Computed values

At the RPBE level, the Σ9 (221)[1-10] symmetric tilt grain boundary in CsCl-type NiAl (tensile test perpendicular to the GB plane at 0 K with fixed in-plane lattice parameters, 56-site bicrystal 4.0 Å wide at its narrowest, GBs 14 Å apart, E$_{cut}$ = 450 eV) (remark: not checked against measurements; a lower structure of the boundary may exist; usually a few % past an instability) shows an ideal tensile strength (ITS, max. normal stress) of 18.5 GPa.

According to DFT-HSE06, O vacancy near the amorphous Al$_2$O$_3$/amorphous SiO$_2$ interface (distance to interface 2 = 2.1 Å, in a-Al$_2$O$_3$, Al coordination number 3) (remark: one site in one model; a metastable level; the glass itself may hold the carrier; this method missed its lab check) has an E(-1/-2) − E$_V$, with E$_V$ of amorphous SiO$_2$ of 5.64 eV and an E$_C$ − E$_t$ (-1/-2, a-SiO$_2$) of 1.83 eV.

According to DFT-r2SCAN, interstitial oxygen in amorphous indium zinc oxide (In:Zn = 2:1) (charge 0, as a peroxide ion, with O bonded to In at 2.26 Å, In at 2.31 Å, In at 2.34 Å, and O bonded to In at 2.22 Å, In at 2.33 Å, Zn at 2.47 Å) (remark: a learned potential made the glass) has an O–O bond length of 1.464 Å, a highest harmonic wavenumber of the defect with the host atoms frozen of 907 cm⁻¹ and a mean Bader atomic charge Q$_B$ of the specified O atoms of -0.71 e.

According to rev-vdW-DF2//r2SCAN+rVV10, the reaction C4H10O3P* → C4H9* + HO3P* at a full inhibitor layer of butylphosphonic acid (bound by BuPO3H2 → PC4H10O3* + ½ H2; 5.9 per nm²) on bare Mo(110) (1.54 nm² cell) (remark: r2SCAN+rVV10 missed its lab check on layers' densities and losses; a lower path may exist; a structure isn't fully relaxed; other bonds change too) has an E$_a$ of 5.17 eV.

At the r2SCAN molecular dynamics level, the As knock-on in GaAs in #216 (one 14.3 eV recoil event along [0.75 0.4 1] in a 144-atom cell at 0 K, 4-fold coordinated by Ga, launched 54° from the vector to a bonded neighbour, initial line of flight passing 1.3 Å from the As atom 3.8 Å ahead) shows a kinetic energy of the primary knock-on atom at 6.74 fs of 13.56 eV, a kinetic energy of the primary knock-on atom at 8.64 fs of 13.17 eV, a kinetic energy of the primary knock-on atom at 12.54 fs of 12.28 eV, a kinetic energy of the primary knock-on atom at 18.65 fs of 11.01 eV, a kinetic energy of the primary knock-on atom at 27.3 fs of 9.75 eV and a kinetic energy of the primary knock-on atom at 41.61 fs of 6.79 eV.

According to transition-state theory on HSE06-D3(BJ)//r2SCAN+rVV10, the reaction Ru(tmm)(CO)3 → Ru(tmm)(CO)2* + CO (Ru(tmm)(CO)3 = tricarbonyl(trimethylenemethane)ruthenium) at a full inhibitor layer of (dimethylamino)trimethylsilane (bound by SiMe3(NMe2) + H* → SiC3H9* + C2H7N; 2.7 per nm²), less one molecule per cell, on native oxide of molybdenum, modeled as amorphous MoO$_3$ with 4.1 OH per nm² (10 Pa gas pressure, 1.46 nm² cell) (remark: not checked against measurements; a structure isn't fully relaxed; from a constrained structure, not a true saddle; one patch of a glass that a learned potential made; with estimated vibrations) has a log10 of the rate constant from the adsorbed state in s⁻¹ at 250 °C of -6.4.

At the rev-vdW-DF2//PBE0-D3(BJ) level, the gas-phase reaction Al(CH2CHCH2)(C2H5)2 → Al(C2H5)2 + CH2CHCH2 (remark: not checked against measurements) shows a ΔH_298K of reaction of 270.0 kJ/mol.

At the HSE06 on r2SCAN geometries level, an O atom (neighbours Ga at 1.87 Å (which has 3 O), Zn at 2.07 Å (5 O), In at 2.12 Å (6 O), In at 2.31 Å (6 O); 3.12 Å from the defect) at an O vacancy (charge +1; the missing O was bonded to 1 In, 1 Ga and 1 Zn; nearest metals Ga at 1.9 Å, Zn at 2.3 Å, In at 2.6 Å, Zn at 3.0 Å and In at 3.5 Å) in amorphous In-Ga-Zn-O (In:Ga:Zn = 4:2:3) (remark: not checked against measurements; a learned potential made the glass; it may ionize in a larger cell; this form is never the stable one in HSE06) shows a ¹⁷O Fermi contact term of -45.4 MHz, a principal ¹⁷O HFCC (smallest in magnitude) of -35.5 MHz, a ¹⁷O HFC tensor principal value of intermediate magnitude of -36.1 MHz and a ¹⁷O hyperfine coupling A$_{zz}$ (largest-magnitude principal value) of -64.6 MHz.